Simulation summary

1. orthorhombic LiCNS (Pnma), (010) facet, 5.4 Å film: PBEsol+D3(BJ) (remark: doubtful: it includes the strain energy of another functional's geometry) surface energy 0.5 J/m2